Task: estimate the BEEF-vdW result for Bi4Se2S (R-3m) (at 4.5 GPa).
Answer: density of states within about 0.2 eV of the Fermi level 0.116 states/eV per atom

Task: estimate the rev-vdW-DF2 result for Ag3Pd (Pm-3m) (remark: doubtful).
Answer: density of states within about 0.2 eV of the Fermi level 0.268 states/eV per atom and mean Fermi velocity 9.051 10⁵ m/s

Task: estimate the r2SCAN result for cubic Ag3Cd (Pm-3m).
Answer: density of states within about 0.2 eV of the Fermi level 0.261 states/eV per atom and mean Fermi velocity 13.38 10⁵ m/s

Task: estimate the PBEsol result for rhombohedral Ti4SiN3 (R-3m).
Answer: density of states within about 0.2 eV of the Fermi level 0.549 states/eV per atom

Task: estimate the LDA result for cubic Ta3Ga (Pm-3n).
Answer: density of states within about 0.2 eV of the Fermi level 1.385 states/eV per atom

Task: estimate the mBEEF result for cubic MgGa3 (Pm-3m).
Answer: density of states within about 0.2 eV of the Fermi level 0.344 states/eV per atom

Q: What does LDA give for tetragonal Ta2WMo (P4mm)?
A: The density of states within about 0.2 eV of the Fermi level is 0.580 states/eV per atom and the mean Fermi velocity is 7.430 10⁵ m/s.

Q: What does SCAN give for trigonal CdIr2Sn2 (P-3m1) ((0001) in-plane biaxial strain of +1%)?
A: The density of states within about 0.2 eV of the Fermi level is 0.377 states/eV per atom, the energy relative to the unstrained cell is 2.299 meV/atom and the mean in-plane stress, positive in tension is 2.088 GPa.

Q: What does PBEsol give for cubic IrCo7 (Fm-3m) (in the IrRh7 lattice)?
A: The density of states within about 0.2 eV of the Fermi level is 1.416 states/eV per atom, the spin polarisation near the Fermi level is -71.51 % and the largest spin moment on one atom is 1.935 μB.

Q: What does PBEsol give for tetragonal Cd3IrAu2 (P4/mmm)?
A: The density of states within about 0.2 eV of the Fermi level is 0.414 states/eV per atom, the Drude plasma energy (mean over directions) is 6.022 eV, the Drude plasma energy (in the basal plane) is 5.923 eV, the Drude plasma energy (along c) is 6.217 eV, the resistivity times mean free path, ρλ (mean over directions) is 11.44 10⁻¹⁶ Ω m² and the resistivity times mean free path, ρλ (in the basal plane) is 11.26 10⁻¹⁶ Ω m².

Task: estimate the HSE06 result for tetragonal WPtAg (P4/nmm).
Answer: density of states within about 0.2 eV of the Fermi level 0.328 states/eV per atom

Q: What does r2SCAN+D3(BJ) give for rhombohedral tantalum diselenide (R-3m) (uniaxial strain ∥ [11-20]: -0.75%)?
A: The density of states within about 0.2 eV of the Fermi level is 0.522 states/eV per atom, the mean Fermi velocity is 5.120 10⁵ m/s, the energy relative to the unstrained cell is 0.511 meV/atom and the uniaxial stress, positive in tension is -1.030 GPa.

Q: What does HSE06 give for cubic Li3Tl (Fm-3m) ((111) in-plane biaxial strain of +1%)?
A: The density of states within about 0.2 eV of the Fermi level is 0.343 states/eV per atom, the mean Fermi velocity is 9.722 10⁵ m/s, the energy relative to the unstrained cell is 0.663 meV/atom and the mean in-plane stress, positive in tension is 0.617 GPa.

Q: What does PBEsol give for CrB-type YGe (-3.6% strain along [100], no Poisson relaxation)?
A: The density of states within about 0.2 eV of the Fermi level is 0.530 states/eV per atom, the mean Fermi velocity is 4.354 10⁵ m/s and the uniaxial stress, positive in tension is -6.325 GPa.

Task: estimate the LDA result for SrMgGa3 (I-4m2).
Answer: density of states within about 0.2 eV of the Fermi level 0.260 states/eV per atom

Task: estimate the r2SCAN+rVV10 result for tetragonal SrRh2GeP (I4mm).
Answer: density of states within about 0.2 eV of the Fermi level 0.482 states/eV per atom

Q: What does HSE06+D3(BJ) give for triclinic LiS8 (P-1) (at 1.5 gigapascals)?
A: The density of states within about 0.2 eV of the Fermi level is 0.182 states/eV per atom.

Task: estimate the HSE06 result for α-Ti (P63/mmc).
Answer: density of states within about 0.2 eV of the Fermi level 0.513 states/eV per atom and mean Fermi velocity 4.829 10⁵ m/s

Task: estimate the HSE06 result for tetragonal CaLaRu2Sn2 (P4mm) ((001) in-plane biaxial strain of +4.5%).
Answer: density of states within about 0.2 eV of the Fermi level 0.423 states/eV per atom, energy relative to the unstrained cell 55.33 meV/atom and mean in-plane stress, positive in tension 7.645 GPa

Task: estimate the r2SCAN+rVV10 result for cubic HfCu4Au (F-43m) (in the HfNi4Au lattice).
Answer: density of states within about 0.2 eV of the Fermi level 0.486 states/eV per atom

Q: What does AM05 give for cubic Hf2FeCu (Fm-3m)?
A: The density of states within about 0.2 eV of the Fermi level is 0.740 states/eV per atom, the mean Fermi velocity is 3.328 10⁵ m/s, the spin polarisation near the Fermi level is 12.57 % and the largest spin moment on one atom is 0.417 μB.

Task: estimate the AM05 result for tetragonal Pt2MgGa (P4/mmm) (in the Pt2AgGa lattice).
Answer: density of states within about 0.2 eV of the Fermi level 0.250 states/eV per atom and mean Fermi velocity 8.666 10⁵ m/s

Task: estimate the r2SCAN+SOC result for monoclinic MoRh (P2_1/m) (in the TaRh lattice).
Answer: density of states within about 0.2 eV of the Fermi level 0.894 states/eV per atom and mean Fermi velocity 4.268 10⁵ m/s

Task: estimate the PBEsol result for cubic Mo6PtAg (Pm-3).
Answer: density of states within about 0.2 eV of the Fermi level 0.826 states/eV per atom

Q: What does LDA give for tetragonal NbNiCu2 (P4mm)?
A: The density of states within about 0.2 eV of the Fermi level is 0.520 states/eV per atom and the mean Fermi velocity is 4.656 10⁵ m/s.

Task: estimate the WC result for orthorhombic Si3C (Imm2) ((001) in-plane biaxial strain of -3%).
Answer: density of states within about 0.2 eV of the Fermi level 0.193 states/eV per atom

Q: What does r2SCAN give for Cu2HgO3 (R-3m)?
A: The density of states within about 0.2 eV of the Fermi level is 0.667 states/eV per atom.

Q: What does r2SCAN give for trigonal Ni2Cu3 (P-3m1)?
A: The density of states within about 0.2 eV of the Fermi level is 1.079 states/eV per atom, the Drude plasma energy (mean over directions) is 3.512 eV, the Drude plasma energy (in the basal plane) is 2.810 eV, the Drude plasma energy (along c) is 4.605 eV, the resistivity times mean free path, ρλ (mean over directions) is 12.63 10⁻¹⁶ Ω m² and the resistivity times mean free path, ρλ (in the basal plane) is 13.95 10⁻¹⁶ Ω m².

Q: What does optB86b-vdW give for trigonal LaMgAg2In2 (P-3m1)?
A: The density of states within about 0.2 eV of the Fermi level is 0.602 states/eV per atom.

Q: What does r2SCAN+SOC give for TiAl3-type TaPd3 (uniaxial strain ∥ [100]: +3.6%)?
A: The density of states within about 0.2 eV of the Fermi level is 0.353 states/eV per atom, the mean Fermi velocity is 5.358 10⁵ m/s, the energy relative to the unstrained cell is 9.461 meV/atom and the uniaxial stress, positive in tension is 5.615 GPa.

Task: estimate the SOGGA11 result for CaRuGa2 (P4/mmm).
Answer: density of states within about 0.2 eV of the Fermi level 0.347 states/eV per atom, mean Fermi velocity 4.961 10⁵ m/s, shear modulus (Hill average) 46.32 GPa, Young's modulus (Hill average) 115.6 GPa, elastic constant C11 140.5 GPa and elastic constant C12 47.40 GPa

Q: What does PBEsol give for tetragonal ZrTi3C4 (I4/mmm)?
A: The density of states within about 0.2 eV of the Fermi level is 0.149 states/eV per atom.